Calculated properties

PBEsol ΔSCF on r²SCAN+rVV10 geometries predicts that a surface Hf atom (bonded to 6 O, and to S of the adsorbate; 3.3 Å below the adsorbate-free surface's top heavy atom) beside intact adsorbed EtSH on OH-terminated amorphous HfO$_2$ (6.7 OH nm⁻²) (0.84 nm⁻² coverage) (remark: its lab check passed, but had no case like this; one small patch, and a learned potential made the glass; less sure for a transition metal in a compound) has a core-level Hf 4f7/2 binding-energy shift (relative to the substrate's own line) of 0.19 eV.